DFT results

Formula; System; Method; Remark; Transition level above valence band of 4H-SiC (0/-1) [eV]; Transition level below conduction band of 4H-SiC (0/-1) [eV]; Transition level above valence band of amorphous SiO2 (0/-1) [eV]; Transition level below conduction band of amorphous SiO2 (0/-1) [eV]
interstitially incorporated C close to where the SiO2 film meets the 4H-SiC(1-100) substrate; interface 2, 0.6 Å into a-SiO2, charge +2: bonded to 1 O + 1 Si, charge -2: bonded to 3 Si; HSE; "one site in one model; includes a wider rearrangement of the stack; this method missed its lab check"; 2.90; 0.24; 5.38; 2.09